DFT results

Calculations on Mg diffusion along the Cu(111)/Ti(0001) coincidence interface (coincidence lattice with 4:3 surface cells, θ = 30°, ε(Ti) = -0.6%, -0.6%) with PBEsol (remark: the same calculation in r2SCAN missed its lab check; an idealized interface) yield a substitutional Mg energy relative to the most stable Mg site there of 0.00 eV, a ΔE(Mg_Cu–V_Cu) vs. the lowest-energy Mg configuration there of 0.55 eV and an interstitial or interstitialcy Mg defect energy, with the most stable Mg state there as zero of 0.93 eV.

Calculations on Mg diffusion along the Σ19 (331)[1-10] symmetric tilt grain boundary in fcc Al with r2SCAN (remark: this method missed its lab check) yield a substitutional Mg energy relative to the most stable Mg site there of 0.00 eV, a ΔE(Mg_Al–V_Al) vs. the lowest-energy Mg configuration there of 0.22 eV and an interstitial or interstitialcy Mg defect energy, with the most stable Mg state there as zero of 0.39 eV.